DFT results

## Ba2InSbO6 (Fm-3m), at 300 K
r²SCAN results
median free path ℓ of the phonons that carry heat: 9.7 nm
median phonon group velocity (heat-carrying modes): 3.0 km/s
median τ_ph (heat carriers): 4.7 ps

## melilite-type Ca2CoSi2O7
r2SCAN+U and HSE06 results
electronic contribution to the dielectric constant: 2.83
ionic dielectric constant: 8.41
refractive index: 1.68
birefringence magnitude: 0.022
optical reflectivity at photon energies below E_g: 0.065
optical polarizability: 13.9 Å³ per formula unit
measured: refractive index 1.6764 (at 589 nm, greatest principal value)

## hexagonal RbYTe2 (P6_3/mmc, No. 194), electron carriers
r2SCAN + SOC results
thermoelectric power at 600 K and a carrier density of 1e+18 cm⁻³: -626 μV/K
thermoelectric power at 600 K and a carrier density of 1e+19 cm⁻³: -428 μV/K
thermoelectric power at 600 K and a carrier density of 1e+20 cm⁻³: -236 μV/K
thermoelectric power at 600 K and a carrier density of 1e+21 cm⁻³: -87 μV/K

## monoclinic CaGe2NbO7 (C2, No. 5), evaluated at temperature T = 300 K
r²SCAN results
κ_ph: 1.9 W/mK
lattice thermal conductivity κ_l in the absence of isotopic disorder: 1.9 W/mK
lattice thermal conductivity κ_L for 100 nm grains: 1.7 W/mK
phonon thermal diffusivity: 0.80 mm²/s
volumetric heat capacity at constant volume: 2.35 MJ/(m³ K)
anharmonic phonon line width in % of frequency (heat-capacity-weighted average): 6.0

## orthorhombic Cs2P3 (Fmmm, No. 69)
HSE06 + SOC results
Seebeck coefficient α at 900 K without doping: -51 μV/K

## SrCu2O3 (Cmmm), at 600 K
r²SCAN results
lattice thermal conductivity κ_L in the a direction: 5.7 W/mK
b-axis lattice thermal conductivity: 4.2 W/mK
lattice thermal conductivity along [001]: 2.0 W/mK

## monoclinic Na2PdO3 (C2/m, No. 12), evaluated at temperature T = 300 K
r²SCAN results
phonon thermal conductivity in the a direction inside one 100 nm grain: 10 W/mK
grain-interior phonon thermal conductivity parallel to b at 100 nm grain size: 9.3 W/mK
c-axis κ_ph within one 100 nm crystallite: 5.1 W/mK

## tetragonal Rb3Mn2Br7 (I4/mmm, No. 139)
r2SCAN+U+rVV10 and HSE06 results
static dielectric constant ε_0: 8.8

## SrMgSi2 (Pnma)
r²SCAN results
Sr-projected ⟨ω_ph⟩: 113 cm⁻¹
Mg-projected ⟨ω_ph⟩: 226 cm⁻¹
Si-projected ⟨ω_ph⟩: 248 cm⁻¹

## monoclinic C4H5LiO6 (P2_1, No. 4)
HSE results
electronic contribution to the dielectric constant: 2.29
refractive index: 1.51
birefringence magnitude: 0.099
optical reflectivity at photon energies below E_g: 0.042
optical polarizability: 10.5 Å³ per formula unit

## orthorhombic NiSiTe (Pca2_1, No. 29)
r2SCAN + SOC results
remark: The undoped crystal's own electrons and holes change the coefficient by 10 μV/K or more up to 10²¹ per cm³ at 300 K, up to 10²¹ at 600 K and up to 10²¹ at 900 K, and the second set's often at heavier doping and lower temperature too. Those values hang on the overlap, and on giving electrons and holes the same relaxation time. r2SCAN can close a real gap. HSE06 gives these bands no gap
intrinsic Seebeck coefficient at 300 K with DOS scattering: -4 μV/K
intrinsic Seebeck coefficient at 600 K with DOS scattering: -7 μV/K
intrinsic Seebeck coefficient at 900 K with DOS scattering: -5 μV/K

## trigonal CaMn2Bi2 (P-3m1, No. 164)
r2SCAN+rVV10 results
phonon free energy at 50 K: 21 meV per atom
phonon free energy at 100 K: 14 meV per atom
phonon free energy at 200 K: -13 meV per atom
phonon free energy at 298 K: -52 meV per atom
phonon free energy at 600 K: -215 meV per atom
phonon free energy at 1000 K: -491 meV per atom

## NaInO2 (R-3m)
r²SCAN results
maximum phonon wavenumber: 552 cm⁻¹
highest zone-center longitudinal optical phonon frequency: 552 cm⁻¹
average phonon wavenumber: 294 cm⁻¹
Debye temperature from the mean phonon frequency: 564 K
widest phononic band gap: 8 cm⁻¹
vibrational energy at 0 K: 54.7 meV per atom

## tetragonal Sr5Br8Cl2 (P4/n, No. 85), evaluated at temperature T = 300 K
r2SCAN+rVV10 results
lattice thermal conductivity κ_L in the a direction: 0.90 W/mK
b-axis lattice thermal conductivity: 0.90 W/mK
lattice thermal conductivity along [001]: 0.76 W/mK

## monoclinic Ga2TeSeS (Cc, No. 9), evaluated at temperature T = 300 K
r2SCAN+rVV10 results
phonon frequency at 50% of cumulative κ_lat (grain size 100 nm): 45 cm⁻¹
phonon frequency at 90% of cumulative κ_lat (grain size 100 nm): 87 cm⁻¹

## cubic Mg6MnSe8 (Fm-3m, No. 225)
r²SCAN results
phonon free energy at 50 K: 31 meV per atom
phonon free energy at 100 K: 28 meV per atom
phonon free energy at 200 K: 9 meV per atom
phonon free energy at 298 K: -20 meV per atom
phonon free energy at 600 K: -151 meV per atom
phonon free energy at 1000 K: -386 meV per atom